First-principles data

## amorphous SiO2 with 4.1 OH per nm², reaction [CH3O3S]* + MoO2Cl2 → Cl* + [CH3O3S]MoO2Cl at a full inhibitor layer of methanesulfonic acid (bound by MeSO3H + OH* → CH3SO3* + H2O; 3.4 per nm²), 1.45 nm² cell, gas at 10 Pa
transition-state theory on r2SCAN+rVV10 results
remark: not checked against measurements; an unconfirmed saddle; one patch of a glass that a learned potential made; the slab has a lower form; with estimated vibrations
log10 of the net rate per site in s⁻¹ at 250 °C, ignoring competing reactions: -10.3
log10 of the net rate per site in s⁻¹ at 400 °C, ignoring competing reactions: -8.1
log10 of the net rate per site in s⁻¹ at 550 °C, ignoring competing reactions: -6.6

## a-Si3N4 surface bearing 4.3 NH2 groups and 4.3 NH groups per nm², reaction OctSH → C8H17S* + H* (by S-H scission, opening one of the surface's Si-N bonds; OctSH = 1-octanethiol), 2.33 nm² periodic slab, gas held at 10 Pa
transition-state theory on r2SCAN+rVV10 results
remark: this method missed its lab check on sticking probabilities; its edge-sharing tetrahedra may be unusually reactive; one patch of a glass that a learned potential made; the product can fall back, so it assumes a further step that takes 1 s; the slab has a lower form; with estimated vibrations
log10 of the net rate per site in s⁻¹ at 150 °C, ignoring competing reactions: -9.6
log10 of the net rate per site in s⁻¹ at 250 °C, ignoring competing reactions: -10.9
log10 of the net rate per site in s⁻¹ at 350 °C, ignoring competing reactions: -11.8
log10 of the net rate per site in s⁻¹ at 450 °C, ignoring competing reactions: -12.5

## bare TiN(100) surface, reaction Mo(MeCp)(CO)2(NO) → O* + C8H7MoNO2* (Mo(MeCp)(CO)2(NO) = dicarbonyl(methylcyclopentadienyl)(nitrosyl)molybdenum) at a full inhibitor layer of acetic acid (bound by AcOH → C2H3O2* + ½ H2; 5.6 per nm²), less one molecule per cell,, 1.78 nm² periodic slab, gas held at 10 Pa
transition-state theory on r2SCAN+rVV10 results
remark: not checked against measurements; its electronic state is in doubt; with estimated vibrations
log10 of the net rate per site in s⁻¹ at 150 °C, ignoring competing reactions: 4.2
log10 of the net rate per site in s⁻¹ at 250 °C, ignoring competing reactions: 4.1
log10 of the net rate per site in s⁻¹ at 350 °C, ignoring competing reactions: 3.5

## amorphous MoO3 with 4.1 OH per nm² (a model of molybdenum's native oxide), reaction Ru(dmbd)(CO)3 → C9H9O3Ru* + H* (by C-H scission; Ru(dmbd)(CO)3 = tricarbonyl(2,3-dimethylbutadiene)ruthenium), 1.46 nm² cell, gas at 10 Pa
transition-state theory on r2SCAN+rVV10 results
remark: this method missed its lab check on sticking probabilities; a by-product's leaving isn't counted; an electron probably moves on adsorption; from a constrained structure, not a true saddle; one patch of a glass that a learned potential made; the product can fall back, so it assumes a further step that takes 1 s; with estimated vibrations
log10 of the net rate per site in s⁻¹ at 150 °C, ignoring competing reactions: -7.9
log10 of the net rate per site in s⁻¹ at 250 °C, ignoring competing reactions: -9.2
log10 of the net rate per site in s⁻¹ at 350 °C, ignoring competing reactions: -10.1
log10 of the net rate per site in s⁻¹ at 450 °C, ignoring competing reactions: -10.7

## Si(100)-(2×1), with one OH and one H on each dimer, and every OH on the same side of the row, reaction O-[C3H9Si]* + Ru(EtCp)2 → O-Ru(EtCp)* + [C3H9Si]EtCp (Ru(EtCp)2 = bis(ethylcyclopentadienyl)ruthenium) at a full inhibitor layer of (dimethylamino)trimethylsilane (bound by SiMe3(NMe2) + H* → SiC3H9* + C2H7N; 3.4 per nm²), 1.18 nm² cell, gas at 10 Pa
transition-state theory on r2SCAN+rVV10 results
remark: not checked against measurements; crowded by its periodic images; from a constrained structure, not a true saddle; the final products' energy is unknown; with estimated vibrations
log10 of the net rate per site in s⁻¹ at 150 °C, ignoring competing reactions: -77.8
log10 of the net rate per site in s⁻¹ at 250 °C, ignoring competing reactions: -63.6
log10 of the net rate per site in s⁻¹ at 350 °C, ignoring competing reactions: -53.9

## clean Ru(0001), reaction AlMe3 → AlMe2* + Me* (AlMe3 = trimethylaluminium) at a full inhibitor layer of aniline (bound by aniline → C6H6N* + ½ H2; 1.9 per nm²), less one molecule per cell,, 1.57 nm² periodic slab, gas held at 10 Pa
transition-state theory on optB88-vdW//r2SCAN+rVV10 results
remark: not checked against measurements; other bonds change too; with estimated vibrations
log10 of the net rate per site in s⁻¹ at 150 °C, ignoring competing reactions: 4.5
log10 of the net rate per site in s⁻¹ at 250 °C, ignoring competing reactions: 4.4
log10 of the net rate per site in s⁻¹ at 350 °C, ignoring competing reactions: 4.1

## amorphous Al2O3 surface with an OH density of 7.2 nm⁻², reaction MeSO3H → O3SMe* + H* (by O-H scission; MeSO3H = methanesulfonic acid), 1.11 nm² periodic slab, gas held at 10 Pa
transition-state theory on rev-vdW-DF2//r2SCAN+rVV10 results
remark: this method missed its lab check on sticking probabilities; no saddle was found; one patch of a glass that a learned potential made; the product can fall back, so it assumes a further step that takes 1 s; the slab has a lower form
log10 of the net rate per site in s⁻¹ at 150 °C, ignoring competing reactions: 2.6
log10 of the net rate per site in s⁻¹ at 250 °C, ignoring competing reactions: -0.7
log10 of the net rate per site in s⁻¹ at 350 °C, ignoring competing reactions: -2.9
log10 of the net rate per site in s⁻¹ at 450 °C, ignoring competing reactions: -4.5

## amorphous Ta2O5 surface with an OH density of 4.7 nm⁻², reaction C5H7O2* + H2 → Hacac + H* at a full inhibitor layer of acetylacetone (enol) (bound by Hacac + OH* → C5H7O2* + H2O; 3.1 per nm²), 1.27 nm² periodic slab, gas held at 10 Pa
transition-state theory on r2SCAN+rVV10 results
remark: this method missed its lab check on layers' densities and losses; one patch of a glass that a learned potential made; the loss may only thin the layer; the slab has a lower form
log10 of the net rate per site in s⁻¹ at 150 °C, ignoring competing reactions: -17.3
log10 of the net rate per site in s⁻¹ at 250 °C, ignoring competing reactions: -12.3
log10 of the net rate per site in s⁻¹ at 350 °C, ignoring competing reactions: -8.9
log10 of the net rate per site in s⁻¹ at 450 °C, ignoring competing reactions: -6.5